Calculated properties

compound  symmetry  functional  computed band gap [eV]
Pd₈Fe₂Ge  C2/m  DFT-HSE06  0.00
C₁₄H₂₀N₂NiO₈S₂  P1̄  DFT-HSE06  3.92
MgGe₂Te₃  Immm  DFT-HSE06  0.45
SnGeSe2  P21/m  DFT-HSE06  0.98
Ag₂CuSe₂O₆  C2/m  r2SCAN+U+rVV10  1.26
PbRa₃S₄  Pmmm  r2SCAN+rVV10  2.35
AuRbCl₂  P6₃/mmc  r2SCAN+rVV10  3.92
Sn₂SiSe₄  P2₁/c  DFT-HSE06  1.81